Computed values

LAK on r2SCAN geometries run on ZnO (P63mc) with Sb on 2.08% of the Zn sites (8.8×10²⁰ cm⁻³), periodic array of neutral dopants, at the undoped r2SCAN lattice, site symmetry 3m, no spin-orbit coupling (remark: not checked against measurements; another form is close in energy, and other methods may prefer it) finished: theoretical mean energy of the impurity band in the gap (above the valence band edge) = 0.28 eV, theoretical bottom of the impurity band in the gap (above the valence band edge) = 0.19 eV, theoretical top of the impurity band in the gap (above the valence band edge) = 0.35 eV, filling of the impurity band in the gap = 100 %, share on Sb of the impurity band in the gap = 19 %, share on Sb's neighbors of the impurity band in the gap = 48 %
r2SCAN meta-GGA run on R3m InGaZnO₄ with Sb substituted for 4% of the Ga atoms (4.9×10²⁰ cm⁻³), crystal with separate Ga and Zn layers, neutral dopants in a periodic supercell, undoped r2SCAN lattice parameters, without SOC (remark: not checked against measurements) finished: theoretical mean energy of the impurity band in the gap (above the valence band edge) = 1.58 eV, theoretical bottom of the impurity band in the gap (above the valence band edge) = 1.30 eV, theoretical top of the impurity band in the gap (above the valence band edge) = 1.65 eV, filling of the impurity band in the gap = 100 %, share on Sb of the impurity band in the gap = 28 %, share on Sb's neighbors of the impurity band in the gap = 43 %
TASK on r2SCAN geometries run on Ta-doped ZnO (P63mc, 2.08% of Zn sites substituted, 8.8×10²⁰ cm⁻³), ordered neutral dopants, r2SCAN lattice parameters of the pristine host, site symmetry 3m, spin-orbit coupling neglected (remark: not checked against measurements) finished: theoretical mean energy of the impurity band in the gap (above the valence band edge) = 1.43 eV, theoretical bottom of the impurity band in the gap (above the valence band edge) = 1.17 eV, theoretical top of the impurity band in the gap (above the valence band edge) = 1.49 eV, filling of the impurity band in the gap = 100 %, share on Ta of the impurity band in the gap = 3 %, share on Ta's neighbors of the impurity band in the gap = 2 %
HSE06 on r2SCAN geometries run on Te-doped GaN (P63mc, 6.25% of N sites substituted, 2.7×10²¹ cm⁻³), non-SOC calculation, ordered array of neutral impurities, host at its undoped r2SCAN lattice constants (remark: not checked against measurements; its carriers are neither clearly free nor bound; the valence band edge is ill-defined) finished: theoretical mean energy of the impurity band in the gap (above the valence band edge) = 0.70 eV, theoretical bottom of the impurity band in the gap (above the valence band edge) = -0.08 eV, theoretical top of the impurity band in the gap (above the valence band edge) = 1.27 eV, filling of the impurity band in the gap = 100 %, share on Te of the impurity band in the gap = 41 %, share on Te's neighbors of the impurity band in the gap = 15 %
HSE06 on r2SCAN geometries run on C-doped GaAs (F-43m, 6.9×10²⁰ cm⁻³, 3.12% of Ga sites substituted), non-SOC calculation, ordered array of neutral impurities, host at its undoped r2SCAN lattice constants (remark: not checked against measurements; its carriers are neither clearly free nor bound) finished: theoretical mean energy of the impurity band in the gap (above the valence band edge) = 1.18 eV, theoretical bottom of the impurity band in the gap (above the valence band edge) = 0.54 eV, theoretical top of the impurity band in the gap (above the valence band edge) = 1.32 eV, filling of the impurity band in the gap = 50 %, share on C of the impurity band in the gap = 15 %, share on C's neighbors of the impurity band in the gap = 26 %
r2SCAN meta-GGA run on InGaZnO₄ (space group R3m) doped with 1.4×10²¹ cm⁻³ Sb on 11.1% of the Ga sites, crystal with separate Ga and Zn layers, neutral dopants in a periodic supercell, undoped r2SCAN lattice parameters, without SOC (remark: not checked against measurements) finished: theoretical mean energy of the impurity band in the gap (above the valence band edge) = 1.61 eV, theoretical bottom of the impurity band in the gap (above the valence band edge) = 1.04 eV, theoretical top of the impurity band in the gap (above the valence band edge) = 1.75 eV, filling of the impurity band in the gap = 100 %, share on Sb of the impurity band in the gap = 29 %, share on Sb's neighbors of the impurity band in the gap = 46 %
HSE06 on r2SCAN geometries run on hexagonal SiC (4H, P6₃mc) with 1.0×10²¹ Te atoms/cm³ occupying 2.08% of the C positions, periodic array of neutral dopants, site beside 4 Si (hexagonal), at the undoped r2SCAN lattice, site symmetry m, no spin-orbit coupling (remark: not checked against measurements; another form is close in energy, and other methods may prefer it) finished: theoretical mean energy of the impurity band in the gap (above the valence band edge) = 2.16 eV, theoretical bottom of the impurity band in the gap (above the valence band edge) = 1.74 eV, theoretical top of the impurity band in the gap (above the valence band edge) = 2.27 eV, filling of the impurity band in the gap = 100 %, share on Te of the impurity band in the gap = 6 %, share on Te's neighbors of the impurity band in the gap = 25 %
r2SCAN meta-GGA run on hexagonal SiC (4H, P6₃mc) with 1.0×10²¹ Te atoms/cm³ occupying 2.08% of the Si positions, neutral dopant in a periodic supercell, hexagonal site with 4 C neighbors, undoped r2SCAN lattice parameters, 3m site symmetry, without SOC (remark: not checked against measurements; another form is close in energy, and other methods may prefer it) finished: theoretical mean energy of the impurity band in the gap (above the valence band edge) = 1.85 eV, theoretical bottom of the impurity band in the gap (above the valence band edge) = 1.56 eV, theoretical top of the impurity band in the gap (above the valence band edge) = 1.93 eV, filling of the impurity band in the gap = 100 %, share on Te of the impurity band in the gap = 32 %, share on Te's neighbors of the impurity band in the gap = 33 %
TASK on r2SCAN geometries run on InGaZnO4 (R3m) with Sb on 6.25% of the In sites (7.7×10²⁰ cm⁻³), crystal with Ga and Zn in separate layers, periodic array of neutral dopants, at the undoped r2SCAN lattice, no spin-orbit coupling (remark: not checked against measurements) finished: theoretical mean energy of the impurity band in the gap (above the valence band edge) = 1.76 eV, theoretical bottom of the impurity band in the gap (above the valence band edge) = 1.61 eV, theoretical top of the impurity band in the gap (above the valence band edge) = 1.79 eV, filling of the impurity band in the gap = 100 %, share on Sb of the impurity band in the gap = 32 %, share on Sb's neighbors of the impurity band in the gap = 54 %
TASK on r2SCAN geometries run on Ce-doped SnO₂ (P42/mnm, 3.12% of Sn sites substituted, 8.6×10²⁰ cm⁻³), non-SOC calculation, ordered array of neutral impurities, host at its undoped r2SCAN lattice constants (remark: not checked against measurements) finished: theoretical mean energy of the impurity band in the gap (above the valence band edge) = 2.68 eV, theoretical bottom of the impurity band in the gap (above the valence band edge) = 2.67 eV, theoretical top of the impurity band in the gap (above the valence band edge) = 2.68 eV, filling of the impurity band in the gap = 0.0 %, share on Ce of the impurity band in the gap = 100 %, share on Ce's neighbors of the impurity band in the gap = 0.0 %
LAK on r2SCAN geometries run on SiC (polytype 3C, space group F-43m, dopant In, Si-site dopant occupancy 6.25%, concentration 3.0×10²¹ cm⁻³), non-SOC calculation, ordered array of neutral impurities, host at its undoped r2SCAN lattice constants (remark: not checked against measurements; its carriers are neither clearly free nor bound; the valence band edge is ill-defined) finished: theoretical mean energy of the impurity band in the gap (above the valence band edge) = 0.06 eV, theoretical bottom of the impurity band in the gap (above the valence band edge) = -0.19 eV, theoretical top of the impurity band in the gap (above the valence band edge) = 0.29 eV, filling of the impurity band in the gap = 60 %, share on In of the impurity band in the gap = 13 %, share on In's neighbors of the impurity band in the gap = 35 %
r2SCAN meta-GGA run on Sb-doped β-Ga₂O₃ (C2/m, 4.17% of Ga sites substituted, 1.6×10²¹ cm⁻³), dopants: neutral and periodic, site neighbors: 6 O, lattice: undoped r2SCAN, site symmetry: m, SOC: off (remark: not checked against measurements; another form is close in energy, and other methods may prefer it) finished: theoretical mean energy of the impurity band in the gap (above the valence band edge) = 2.34 eV, theoretical bottom of the impurity band in the gap (above the valence band edge) = 1.95 eV, theoretical top of the impurity band in the gap (above the valence band edge) = 2.43 eV, filling of the impurity band in the gap = 100 %, share on Sb of the impurity band in the gap = 34 %, share on Sb's neighbors of the impurity band in the gap = 52 %